compound & space group & functional & result \\
\hline
NASICON-type CaHf4(PO4)6 & - & r2SCAN meta-GGA & rms displacement along one axis at 298 K (Ca) 0.120 Å; rms displacement along one axis at 298 K (Hf) 0.066 Å; rms displacement along one axis at 298 K (P) 0.073 Å; rms displacement along one axis at 298 K (O) 0.116 Å \\
Li2ZrTeO6 & R3, no. 146 & r2SCAN meta-GGA & rms displacement along one axis at 298 K (Li) 0.122 Å; rms displacement along one axis at 298 K (Zr) 0.058 Å; rms displacement along one axis at 298 K (Te) 0.050 Å; rms displacement along one axis at 298 K (O) 0.077 Å \\
K2LiTiAs2 & Ibam, no. 72 & r²SCAN+rVV10 & rms displacement along one axis at 298 K (K) 0.136 Å; rms displacement along one axis at 298 K (Li) 0.137 Å; rms displacement along one axis at 298 K (Ti) 0.094 Å; rms displacement along one axis at 298 K (As) 0.105 Å \\
C14 MoBe2 & P63/mmc, no. 194 & r2SCAN meta-GGA & rms displacement along one axis at 298 K (Mo) 0.048 Å; rms displacement along one axis at 298 K (Be) 0.071 Å \\
double perovskite Ca2ScOsO6 & - & r2SCAN meta-GGA & rms displacement along one axis at 298 K (Ca) 0.082 Å; rms displacement along one axis at 298 K (Sc) 0.061 Å; rms displacement along one axis at 298 K (Os) 0.049 Å; rms displacement along one axis at 298 K (O) 0.079 Å \\
TiV2C2 & Immm & r2SCAN meta-GGA & rms displacement along one axis at 298 K (Ti) 0.063 Å; rms displacement along one axis at 298 K (V) 0.051 Å; rms displacement along one axis at 298 K (C) 0.058 Å \\
Sr2FeO3 & Immm, no. 71 & r²SCAN+U & rms displacement along one axis at 298 K (Sr) 0.076 Å; rms displacement along one axis at 298 K (Fe) 0.072 Å; rms displacement along one axis at 298 K (O) 0.089 Å \\
Li5Pt2H9 & I4/mcm, no. 140 & r2SCAN meta-GGA & rms displacement along one axis at 298 K (Li) 0.173 Å; rms displacement along one axis at 298 K (Pt) 0.098 Å; rms displacement along one axis at 298 K (H) 0.187 Å \\